Simulation summary

When a neutral Mn vacancy in MnRh2O4 [Fd-3m] (28-atom cell) is calculated with PBEsol, the mean outward displacement of first-shell atoms from the defect site is 0.158 Å and the maximum atomic displacement in the host lattice is 0.159 Å. We ran HSE06@PBE on a sheet of InSbSTe2 [R3m] (2 layers) (remark: doubtful) and found that its VBM depth below vacuum is 6.0 eV. We ran PBEsol on the (11-20) surface plane of As2BaSrZn [P3m1, #156] (8.7 Å film) and found that its electron affinity is 2.9 eV. When BaCaMoO6Sr [F-43m, #216] is calculated with PET-OMAD-S (machine-learned potential), the Ba2CaMoO6–Sr2CaMoO6 mixing energy (Fm-3m endmembers as reference) is 2.682 meV atom⁻¹. We ran SevenNet-0 (machine-learned potential) on the (110) surface of α-Sn [Fd-3m] (11.8 Å film, hydrogen-capped) and found that its excess energy per unit surface area vs. the bulk and free H2 molecules is 0.355 J/m2. We ran r2SCAN on a (110) slab of SiS2 (silicon disulfide) (about 10 Å thick) and found that its VBM depth below vacuum is 7.0 eV. We ran PBE on a neutral Sb vacancy in marcasite-type RuSb2 [Pnnm] (24-atom cell, Sb-rich) (remark: doubtful: it includes the strain energy of another functional's geometry) and found that its ΔEf is 3.0 eV. We ran SevenNet-0+D3(BJ) (machine-learned potential) on Cd2HgMg2O6Zn [Cm, #8] and found that its atomic volume is 14 Å³ per atom. We ran optB86b-vdW on SnGeSi4O12 [C222] (remark: doubtful) and found that its reciprocal of the direction-averaged inverse hole effective mass is 2.362 mₑ. Experiment gives bulk GaAs (F-43m) a band gap of 1.43 eV (bulk). When the (10-10) surface plane of 2H-gallium arsenide (13.9 Å film) is calculated with PBE+D3(BJ), the computed direct gap Eg,dir is 0.837 eV. We ran rev-vdW-DF2 on O2PbSn [P21/m, #11] and found that its formation enthalpy is -1.4 eV per atom. When the (110) surface of Pb2SSe [P4/mmm] (12.0 Å film) is calculated with LAK (remark: doubtful: it includes the strain energy of another functional's geometry), the E_surf is 0.2 J/m2. When a Zn-on-Mo substitution in cubic Laves phase HfMo2 (1 in 16) is calculated with PBEsol, the substitutional energy is 0.6 eV. As measured, In2O3 (Ia-3) has an ionisation energy of 8.15 eV. When the (0001) surface plane of corundum-type indium oxide (9.7 Å film) is calculated with PBE, the VBM depth below vacuum is 6.4 eV. We ran HSE06@PBE on SeTe2Zn3 [C222, #21] and found that its computed band gap is 2.0 eV. When a neutral vacant Ga site in GaInO3 [R32, #155] (40-atom cell) is calculated with PBEsol, the mean outward displacement of first-shell atoms from the defect site is 0.183 Å and the maximum atomic displacement in the host lattice is 0.225 Å.